When LiNbO3 [C2/m] is calculated with DFT-r2SCAN, the electron mass (along b) is 3.3 m_e, the electron mass (at 17° from a) is 4.0 m_e and the electron mass (at 17° from the normal to the ab plane) is 8.5 m_e. When ordered NaGaTe0.5Se1.5 [C2] is calculated with r2SCAN+rVV10 shifted to the HSE06 gap, the refractive index at 589 nm (at 10° from a) is 2.46, the refractive index at 589 nm (along b) is 2.55 and the refractive index at 589 nm (nearly perpendicular to the ab plane) is 2.57.